First-principles data

Compound	Space group	Method	Remark	Result
Pd2Pt4Ag	C2/m, no. 12	r²SCAN	-	L* (CIELAB colour) 89; a* 0.00; yellowness (b*) 4; chroma (C*_ab) 4
NiPtTe4	P2/m	r2SCAN+rVV10	-	N_3d(E_F) of Ni in states/(eV·Ni atom) 0.70; N_5d(E_F) of Pt in states/(eV·Pt atom) 0.25; N_5s(E_F) of Te in states/(eV·Te atom) 0.030; N_5p(E_F) of Te in states/(eV·Te atom) 0.42
Nb3NiSi3	C2/m, no. 12	r²SCAN	-	calculated bandgap 0.00 eV
ZrRu2RhB	P4/mmm, no. 123	r²SCAN	metallic, and in good metals electrons carry most of the heat	B/G ratio 1.68; longitudinal wave velocity 6.75 km s⁻¹; transverse elastic wave velocity v_t 3.89 km s⁻¹; average speed of sound 4.32 km s⁻¹; Debye temperature θ_D 536 K; lower limit of lattice thermal conductivity 1.4 W/m-K
PdGa6Al	C2/m, no. 12	r²SCAN	-	product of resistivity and electron mean free path along the least favourable axis 16.7 ×10⁻¹⁶ Ω m²
TiCr5	Cmmm, no. 65	r²SCAN	-	volume 13.6 Å³/atom
CrNi6Sb	P4/mmm, no. 123	r²SCAN	-	magnetization M 0.36 μ_B/atom
CsBiCr2O8	P-3, no. 147	r²SCAN	-	average Bader volume per Cs atom 35.7 Å^3; average Bader volume per Bi atom 17.6 Å^3; average Bader volume per Cr atom 7.4 Å^3; average Bader volume per O atom 18.5 Å^3
Ba2RhAgGa	P4/nmm, no. 129	r²SCAN	-	enthalpy of formation -0.42 eV atom⁻¹
Sc4CoRh3	P4/mmm	r²SCAN	-	width of the hyperbolic frequency range 0.00 eV; mean interband ε″ (800–2500 nm) 40
CrRhPt2	I-4m2	r²SCAN	-	Cr-site V_zz 0.20 ×10²¹ V/m²; quadrupole asymmetry parameter for chromium 0.00; magnitude of e²qQ/h at the Cr site 0.714 MHz; max. NQR freq. (Cr) 0.357 MHz; Rh-site V_zz 1.19 ×10²¹ V/m²; quadrupole asymmetry parameter for rhodium 0.00
MnFe2Ge2	Pmma, no. 51	r²SCAN	-	magnetization M 0.00 μ_B/atom
Y2Co5B4	Fmmm, no. 69	r²SCAN	-	average QTAIM charge of Y 1.70 e; average QTAIM charge of Co -0.26 e; average QTAIM charge of B -0.52 e
Sc2TiIr5B2	P4/mbm, no. 127	r²SCAN	-	product of resistivity and electron mean free path along the least favourable axis 289 ×10⁻¹⁶ Ω m²
LaPdPtGa	P-3m1, no. 164	r²SCAN	-	average QTAIM charge of La 1.61 e; average QTAIM charge of Pd -0.79 e; average QTAIM charge of Pt -1.18 e; average QTAIM charge of Ga 0.36 e
La8CoPdPt2	P2/m	r²SCAN	-	volume 32.2 Å³/atom